First-principles data

methylated a-SiO2 (SiOCH model) with 2.8 Si-CH3 and 1.4 OH per nm², reaction O-H* + Mo(NtBu)2(NMe2)2 → O-Mo(NtBu)(NHtBu)(NMe2)2* (Mo(NtBu)2(NMe2)2 = bis(tert-butylimido)bis(dimethylamido)molybdenum), supercell area of 1.45 nm² by r2SCAN+rVV10 (remark: this method missed its lab check on barriers; one patch of a glass that a learned potential made; the slab may have a lower form) → surface reaction barrier starting from the adsorbed state 0.38 eV, ΔE‡ relative to the separated reactants -0.69 eV
mono-H-terminated Si(100)-(2×1) (one H bonded to each dimer atom), etch step (*Si)2(*SiH)SiF + HF(g) + H2O(g) → (*Si)2SiF2 + *SiH2 + H2O(g) (HF breaking the Si-Si dimer bond, with H2O as the proton's relay), cell area 1.18 nm² by HSE06-D3(BJ)//r2SCAN+rVV10 (remark: r2SCAN+rVV10 missed its lab check on barriers) → E(TS) − E(adsorbed state) 1.08 eV, saddle-point energy relative to the separated reactants 0.34 eV, E_TS − E_products(ads) 1.92 eV